Relaxed structures from a DFT study of interstitial Si at the perfect screw dislocation in Si (Fd-3m)

They can include metastable forms and reference structures, such as a clean host or a free molecule. Learned potentials proposed many of the starting structures, and made any amorphous part.

The defect in the dipole's cell (Si577), relaxed in r2SCAN:
577
Lattice="20.3435 -18.8596 1.9249 19.8426 18.8596 -1.9245 0 0 15.3992" pbc="T T T"
Si 28.888 9.817 -0.957
Si 26.662 9.046 -0.758
Si 13.277 8.984 -0.706
Si 13.277 6.624 -0.634
Si 15.5 9.781 -0.558
Si 24.406 13.011 -0.581
Si 17.763 5.879 -0.464
Si 24.453 5.9 -0.547
Si 19.983 6.682 -0.455
Si 19.971 9.039 -0.496
Si 22.194 9.84 -0.54
Si 15.495 12.139 -0.526
Si 22.185 12.2 -0.485
Si 17.716 12.936 -0.444
Si 17.793 3.524 -0.323
Si 17.694 15.291 -0.308
Si 19.908 16.104 -0.286
Si 13.57 -0.45 0.049
Si 15.734 0.368 -0.029
Si 32.554 0.363 0.036
Si 39.086 0.39 0.018
Si 19.857 18.455 -0.029
Si 26.673 -0.404 0.062
Si 5.598 0.439 0.084
Si 24.625 -3.522 0.404
Si 13.499 -2.809 0.361
Si 5.489 2.782 0.361
Si 34.55 3.495 0.407
Si 28.736 0.587 0.455
Si 11.314 -3.7 0.645
Si 26.848 -2.724 0.56
Si 32.332 2.691 0.556
Si 7.721 3.504 0.61
Si 11.302 -6.019 0.72
Si 7.713 5.878 0.705
Si 29.145 -6.682 0.845
Si 30.014 6.679 0.852
Si 30.019 9.038 0.922
Si 9.049 -6.684 1.044
Si 9.927 6.647 1.05
Si 9.926 9.009 0.97
Si 31.368 -5.922 1.17
Si 27.744 3.696 1.214
Si 27.76 6.014 1.152
Si 12.16 9.758 1.187
Si 25.544 9.849 1.211
Si 31.375 -3.557 1.255
Si 12.208 2.679 1.35
Si 14.409 5.854 1.34
Si 25.541 12.213 1.287
Si 6.758 -2.665 1.38
Si 16.633 6.649 1.437
Si 23.33 6.694 1.389
Si 16.622 9.007 1.386
Si 23.32 9.055 1.363
Si 18.845 9.806 1.43
Si 14.381 12.909 1.397
Si 4.538 -3.487 1.501
Si 33.6 -2.796 1.543
Si 25.568 2.786 1.531
Si 14.427 3.494 1.491
Si 21.107 5.9 1.474
Si 18.832 12.162 1.477
Si 21.052 12.964 1.466
Si 10.288 -0.547 1.605
Si 18.916 2.737 1.635
Si 21.13 3.543 1.606
Si 21.02 15.318 1.612
Si 33.608 -0.454 1.921
Si 23.332 -0.386 1.933
Si 2.202 0.414 1.915
Si 12.408 0.356 1.885
Si 18.979 0.387 1.907
Si 25.499 0.429 1.878
Si 16.774 -0.428 1.957
Si 6.676 -0.341 2.031
Si 35.794 0.37 1.955
Si 19.168 -16.118 2.187
Si 21.377 -15.305 2.207
Si 21.267 -3.543 2.214
Si 16.82 -2.781 2.19
Si 21.352 -12.951 2.337
Si 19.082 -6.699 2.341
Si 14.611 -3.586 2.293
Si 23.477 -2.729 2.263
Si 35.68 2.715 2.278
Si 4.365 3.571 2.287
Si 16.892 -12.21 2.38
Si 23.57 -12.151 2.411
Si 16.876 -9.854 2.428
Si 23.564 -9.794 2.443
Si 19.097 -9.054 2.384
Si 14.625 -5.94 2.423
Si 21.299 -5.896 2.352
Si 14.67 -13.006 2.474
Si 25.785 -6.636 2.517
Si 10.151 -2.77 2.512
Si 12.411 -9.085 2.626
Si 25.784 -8.99 2.58
Si 12.411 -6.737 2.632
Si 28.035 -3.503 2.588
Si 31.167 3.511 2.583
Si 28.021 -5.87 2.704
Si 8.815 2.864 2.657
Si 31.156 5.873 2.706
Si 8.711 0.559 2.935
Si 28.764 0.615 2.899
Si 28.89 9.84 2.898
Si 7.93 -5.864 3.034
Si 11.062 5.845 3.042
Si 32.511 -6.752 3.103
Si 28.905 2.925 3.069
Si 26.644 6.758 3.119
Si 26.652 9.103 3.124
Si 7.942 -3.496 3.155
Si 30.257 -2.783 3.166
Si 11.064 3.48 3.183
Si 13.284 6.636 3.229
Si 13.276 8.997 3.164
Si 24.437 5.933 3.32
Si 15.503 9.78 3.3
Si 22.195 9.83 3.307
Si 15.492 12.135 3.336
Si 24.406 12.995 3.258
Si 24.446 3.577 3.449
Si 17.759 5.872 3.386
Si 19.982 6.674 3.394
Si 19.971 9.031 3.353
Si 22.185 12.189 3.362
Si 17.712 12.938 3.414
Si 34.712 -3.598 3.462
Si 3.387 -2.721 3.486
Si 15.568 2.706 3.476
Si 17.787 3.516 3.527
Si 36.924 -2.785 3.564
Si 22.238 2.768 3.558
Si 17.68 15.294 3.557
Si 19.896 16.103 3.575
Si 3.241 -0.381 3.83
Si 36.908 -0.433 3.837
Si 26.749 -0.331 3.77
Si 15.61 0.363 3.836
Si 22.273 0.418 3.834
Si 13.384 -0.454 3.935
Si 20.089 -0.402 3.86
Si 5.407 0.433 3.904
Si 32.55 0.37 3.894
Si 39.105 0.383 3.863
Si 19.839 18.452 3.856
Si 30.43 -0.561 4.02
Si 22.499 -16.096 4.106
Si 18.05 -15.337 4.148
Si 17.942 -3.567 4.128
Si 20.151 -2.754 4.107
Si 24.629 -3.491 4.243
Si 13.486 -2.798 4.211
Si 5.473 2.79 4.213
Si 18.016 -12.982 4.283
Si 24.689 -12.936 4.338
Si 20.234 -12.177 4.272
Si 20.221 -9.821 4.311
Si 15.75 -6.721 4.334
Si 22.432 -6.661 4.3
Si 17.967 -5.922 4.259
Si 34.539 3.498 4.259
Si 13.546 -12.228 4.442
Si 15.757 -9.077 4.368
Si 22.442 -9.019 4.352
Si 24.653 -5.854 4.395
Si 26.847 -2.667 4.363
Si 32.321 2.696 4.405
Si 26.912 -12.157 4.507
Si 13.539 -9.877 4.505
Si 26.909 -9.803 4.519
Si 11.255 -3.519 4.46
Si 7.659 3.679 4.496
Si 11.262 -5.893 4.556
Si 7.67 5.997 4.569
Si 29.142 -6.695 4.688
Si 30.022 6.679 4.692
Si 29.137 -9.052 4.763
Si 9.927 9.013 4.816
Si 30.021 9.037 4.765
Si 9.047 -6.659 4.902
Si 9.923 6.658 4.893
Si 31.39 -6.015 5.002
Si 27.766 3.632 5.037
Si 27.781 5.973 4.996
Si 31.402 -3.695 5.059
Si 12.151 9.78 5.061
Si 25.527 9.882 5.08
Si 6.769 -2.696 5.2
Si 12.217 2.651 5.229
Si 14.41 5.839 5.195
Si 16.625 9.002 5.239
Si 23.314 9.064 5.223
Si 25.527 12.232 5.151
Si 4.547 -3.507 5.337
Si 14.436 3.476 5.349
Si 21.102 5.906 5.332
Si 16.634 6.643 5.29
Si 23.32 6.706 5.257
Si 18.85 9.803 5.281
Si 18.84 12.161 5.325
Si 14.367 12.915 5.254
Si 21.062 12.966 5.314
Si 33.583 -2.803 5.381
Si 25.577 2.797 5.373
Si 8.692 0.531 5.455
Si 18.914 2.74 5.489
Si 21.127 3.55 5.469
Si 21.036 15.323 5.457
Si 6.573 -0.373 5.737
Si 18.981 0.388 5.745
Si 25.642 0.445 5.688
Si 33.631 -0.454 5.776
Si 16.787 -0.427 5.766
Si 23.432 -0.369 5.766
Si 2.201 0.409 5.82
Si 35.807 0.356 5.797
Si 12.303 0.327 5.881
Si 19.176 -16.125 6.036
Si 16.821 -2.778 6.029
Si 21.385 -15.317 6.053
Si 14.612 -3.587 6.137
Si 21.277 -3.532 6.063
Si 23.489 -2.716 6.109
Si 35.684 2.701 6.115
Si 4.358 3.566 6.144
Si 21.357 -12.961 6.185
Si 16.889 -12.206 6.23
Si 19.098 -9.049 6.235
Si 19.085 -6.693 6.193
Si 21.303 -5.889 6.2
Si 14.669 -13.005 6.33
Si 23.574 -12.161 6.26
Si 16.878 -9.85 6.278
Si 23.562 -9.805 6.29
Si 14.629 -5.94 6.263
Si 12.409 -9.074 6.446
Si 25.787 -9.026 6.42
Si 12.406 -6.72 6.433
Si 25.776 -6.665 6.355
Si 27.988 -3.515 6.389
Si 8.824 2.754 6.364
Si 31.147 3.509 6.429
Si 27.998 -5.881 6.537
Si 10.161 -2.878 6.507
Si 30.344 -0.557 6.45
Si 31.147 5.873 6.554
Si 28.891 9.829 6.745
Si 10.269 -0.574 6.785
Si 7.914 -5.857 6.894
Si 30.218 -2.847 6.865
Si 28.89 2.873 6.905
Si 11.043 5.847 6.886
Si 26.652 6.755 6.949
Si 32.487 -6.724 6.992
Si 7.913 -3.493 7.035
Si 11.032 3.479 7.006
Si 13.276 8.981 7.009
Si 26.653 9.096 6.962
Si 13.277 6.621 7.074
Si 15.5 9.779 7.148
Si 24.41 13.007 7.127
Si 17.766 5.879 7.241
Si 24.449 5.925 7.172
Si 19.974 9.038 7.208
Si 22.197 9.841 7.166
Si 15.493 12.138 7.182
Si 22.188 12.199 7.218
Si 34.675 -3.592 7.315
Si 3.412 -2.725 7.328
Si 15.585 2.711 7.336
Si 24.473 3.566 7.311
Si 19.986 6.682 7.251
Si 17.715 12.935 7.258
Si 36.892 -2.784 7.427
Si 22.256 2.766 7.411
Si 17.796 3.525 7.383
Si 17.69 15.291 7.393
Si 19.905 16.102 7.414
Si 32.279 0.344 7.642
Si 28.733 0.638 7.566
Si 3.377 -0.381 7.689
Si 20.1 -0.399 7.706
Si 26.67 -0.39 7.699
Si 36.85 -0.434 7.711
Si 15.738 0.369 7.677
Si 22.315 0.413 7.671
Si 39.046 0.379 7.727
Si 19.847 18.454 7.666
Si 13.573 -0.448 7.752
Si 5.6 0.438 7.786
Si 22.489 -16.098 7.969
Si 18.047 -15.342 7.99
Si 17.938 -3.56 7.975
Si 20.149 -2.752 7.953
Si 18.015 -12.987 8.128
Si 20.231 -12.184 8.116
Si 22.422 -6.674 8.146
Si 17.962 -5.916 8.108
Si 24.617 -3.519 8.088
Si 13.502 -2.805 8.061
Si 5.488 2.783 8.062
Si 34.521 3.484 8.077
Si 24.687 -12.94 8.197
Si 20.217 -9.829 8.157
Si 15.754 -9.073 8.217
Si 22.436 -9.03 8.198
Si 15.744 -6.717 8.185
Si 24.642 -5.879 8.235
Si 26.835 -2.727 8.22
Si 32.3 2.676 8.236
Si 13.534 -12.212 8.289
Si 13.527 -9.851 8.349
Si 11.317 -3.695 8.345
Si 7.72 3.507 8.31
Si 26.903 -12.142 8.404
Si 26.9 -9.795 8.394
Si 11.305 -6.012 8.42
Si 7.711 5.881 8.404
Si 29.127 -6.697 8.523
Si 30.03 6.686 8.549
Si 29.138 -9.055 8.609
Si 30.025 9.041 8.618
Si 9.053 -6.675 8.744
Si 9.926 6.653 8.749
Si 9.922 9.017 8.667
Si 27.777 6.008 8.841
Si 31.329 -5.89 8.858
Si 31.279 -3.509 8.913
Si 27.794 3.69 8.872
Si 12.149 9.787 8.887
Si 25.547 9.85 8.941
Si 14.409 5.851 9.044
Si 25.544 12.214 9.004
Si 6.761 -2.665 9.081
Si 12.207 2.681 9.051
Si 16.633 6.65 9.139
Si 23.331 6.701 9.107
Si 16.623 9.007 9.088
Si 23.321 9.06 9.074
Si 18.846 9.807 9.131
Si 14.366 12.93 9.091
Si 4.543 -3.489 9.204
Si 33.524 -2.798 9.236
Si 25.623 2.783 9.235
Si 14.427 3.492 9.193
Si 21.11 5.901 9.184
Si 18.834 12.162 9.176
Si 21.054 12.965 9.166
Si 10.288 -0.547 9.306
Si 18.923 2.737 9.342
Si 21.137 3.545 9.319
Si 21.025 15.319 9.308
Si 33.421 -0.46 9.536
Si 23.416 -0.38 9.648
Si 35.665 0.347 9.643
Si 2.196 0.412 9.613
Si 12.407 0.357 9.586
Si 18.993 0.387 9.615
Si 25.618 0.419 9.596
Si 29.926 0.873 9.559
Si 16.785 -0.427 9.661
Si 6.68 -0.34 9.732
Si 19.15 -16.129 9.891
Si 21.362 -15.318 9.908
Si 21.269 -3.542 9.909
Si 16.829 -2.78 9.889
Si 21.338 -12.966 10.036
Si 19.082 -6.7 10.039
Si 21.3 -5.9 10.049
Si 14.617 -3.583 9.991
Si 23.48 -2.738 9.958
Si 35.633 2.699 9.963
Si 4.362 3.57 9.988
Si 16.886 -12.214 10.075
Si 23.556 -12.171 10.109
Si 16.876 -9.856 10.125
Si 23.543 -9.82 10.141
Si 19.095 -9.057 10.082
Si 14.631 -5.936 10.121
Si 14.667 -13.012 10.164
Si 25.736 -6.686 10.209
Si 10.152 -2.77 10.214
Si 31.202 3.577 10.25
Si 12.417 -9.079 10.323
Si 25.76 -9.028 10.275
Si 12.416 -6.733 10.331
Si 27.901 -3.634 10.263
Si 27.971 -5.967 10.391
Si 8.816 2.867 10.357
Si 31.198 5.92 10.407
Si 8.713 0.562 10.635
Si 29.014 2.801 10.62
Si 28.895 9.828 10.601
Si 7.933 -5.864 10.738
Si 11.059 5.851 10.741
Si 32.486 -6.711 10.793
Si 30.063 -2.811 10.806
Si 26.679 6.693 10.837
Si 26.67 9.058 10.838
Si 7.945 -3.496 10.857
Si 11.063 3.485 10.883
Si 13.281 6.644 10.925
Si 13.272 9.008 10.854
Si 29.005 -0.646 11.003
Si 24.454 5.915 11.024
Si 15.499 9.79 10.995
Si 22.193 9.834 11.012
Si 15.489 12.148 11.026
Si 24.406 12.999 10.965
Si 34.689 -3.571 11.145
Si 24.481 3.555 11.149
Si 17.759 5.871 11.086
Si 19.98 6.675 11.096
Si 19.97 9.032 11.054
Si 22.185 12.192 11.064
Si 17.711 12.944 11.107
Si 3.392 -2.72 11.185
Si 15.567 2.702 11.175
Si 17.785 3.514 11.226
Si 17.687 15.3 11.241
Si 36.911 -2.778 11.256
Si 22.264 2.759 11.262
Si 19.901 16.107 11.266
Si 26.72 -0.557 11.53
Si 3.244 -0.38 11.525
Si 36.87 -0.425 11.503
Si 15.607 0.36 11.533
Si 22.318 0.408 11.539
Si 39.081 0.385 11.547
Si 19.841 18.457 11.535
Si 13.382 -0.457 11.633
Si 20.119 -0.403 11.562
Si 5.409 0.435 11.601
Si 32.475 0.403 11.612
Si 22.495 -16.098 11.805
Si 18.013 -15.356 11.846
Si 17.949 -3.564 11.828
Si 20.159 -2.755 11.808
Si 13.487 -2.801 11.91
Si 5.476 2.793 11.912
Si 17.996 -13 11.981
Si 24.687 -12.937 12.038
Si 20.215 -12.198 11.971
Si 20.2 -9.845 12.011
Si 15.758 -6.712 12.034
Si 22.395 -6.707 12.003
Si 17.974 -5.917 11.959
Si 24.534 -3.596 11.955
Si 34.522 3.496 11.963
Si 13.574 -12.199 12.134
Si 15.769 -9.064 12.066
Si 22.419 -9.056 12.053
Si 24.609 -5.933 12.102
Si 26.735 -2.852 12.09
Si 32.282 2.737 12.117
Si 26.911 -12.155 12.208
Si 13.556 -9.858 12.202
Si 26.907 -9.8 12.221
Si 11.255 -3.523 12.16
Si 7.66 3.684 12.196
Si 11.263 -5.898 12.257
Si 7.672 6.002 12.271
Si 29.134 -6.687 12.389
Si 30.029 6.651 12.391
Si 29.139 -9.046 12.466
Si 9.929 9.026 12.519
Si 30.017 9.014 12.47
Si 9.049 -6.668 12.604
Si 30.484 -0.174 12.606
Si 9.924 6.668 12.594
Si 31.368 -5.929 12.682
Si 31.359 -3.57 12.723
Si 27.864 3.384 12.729
Si 27.833 5.801 12.684
Si 12.151 9.803 12.744
Si 25.534 9.864 12.776
Si 6.77 -2.696 12.9
Si 12.216 2.651 12.927
Si 14.408 5.839 12.888
Si 23.324 6.698 12.949
Si 16.622 9.005 12.933
Si 23.316 9.057 12.92
Si 25.53 12.221 12.851
Si 14.373 12.933 12.944
Si 4.548 -3.504 13.04
Si 14.433 3.476 13.044
Si 21.103 5.902 13.028
Si 16.631 6.645 12.986
Si 18.846 9.807 12.977
Si 18.837 12.165 13.021
Si 21.059 12.97 13.012
Si 33.581 -2.761 13.071
Si 25.616 2.725 13.059
Si 8.692 0.532 13.155
Si 18.914 2.736 13.183
Si 21.129 3.546 13.159
Si 21.035 15.327 13.153
Si 6.572 -0.373 13.435
Si 33.678 -0.405 13.446
Si 18.977 0.384 13.431
Si 25.696 0.378 13.418
Si 16.783 -0.432 13.459
Si 23.459 -0.401 13.481
Si 2.203 0.414 13.509
Si 35.85 0.379 13.499
Si 12.3 0.326 13.578
Si 19.163 -16.125 13.73
Si 16.82 -2.782 13.728
Si 21.376 -15.318 13.751
Si 14.61 -3.592 13.836
Si 21.261 -3.544 13.774
Si 23.473 -2.745 13.828
Si 35.686 2.72 13.82
Si 4.36 3.57 13.842
Si 21.352 -12.963 13.883
Si 16.885 -12.212 13.933
Si 19.093 -9.056 13.938
Si 19.079 -6.7 13.897
Si 21.296 -5.901 13.907
Si 14.662 -13.005 14.03
Si 23.572 -12.163 13.961
Si 16.873 -9.854 13.98
Si 23.559 -9.809 13.993
Si 14.627 -5.946 13.963
Si 12.406 -9.087 14.147
Si 25.789 -9.03 14.127
Si 12.404 -6.73 14.134
Si 25.774 -6.671 14.066
Si 27.978 -3.526 14.122
Si 8.825 2.754 14.063
Si 10.16 -2.881 14.206
Si 31.125 3.486 14.17
Si 28.007 -5.889 14.256
Si 31.137 5.858 14.268
Si 10.267 -0.576 14.484
Si 7.914 -5.862 14.594
Si 30.239 -2.873 14.635
Si 11.044 5.847 14.583
Si 26.672 6.685 14.611
Si 32.489 -6.693 14.663
Si 7.912 -3.497 14.735
Si 11.033 3.479 14.705
Si 28.911 2.74 14.763
Si 30.478 -0.545 14.878
Si 34.697 -3.57 14.995
Si 3.409 -2.719 15.025
Si 15.581 2.71 15.031
Si 24.474 3.539 14.977
Si 36.917 -2.777 15.112
Si 22.251 2.754 15.096
Si 22.284 0.401 15.347
Si 3.373 -0.377 15.384
Si 20.075 -0.408 15.392
Si 36.904 -0.429 15.399
Si 22.491 -16.093 15.664
Si 18.052 -15.331 15.692
Si 17.928 -3.566 15.679
Si 20.136 -2.759 15.659
Si 18.02 -12.979 15.83
Si 20.236 -12.179 15.817
Si 17.955 -5.922 15.81
Si 24.691 -12.935 15.897
Si 20.221 -9.825 15.86
Si 15.748 -9.08 15.92
Si 22.441 -9.026 15.902
Si 15.738 -6.724 15.887
Si 22.427 -6.672 15.852
Si 24.649 -5.877 15.948
Si 13.528 -12.227 15.996
Si 26.906 -12.137 16.107
Si 13.52 -9.862 16.053
Si 26.908 -9.788 16.1
Si 29.144 -9.044 16.319
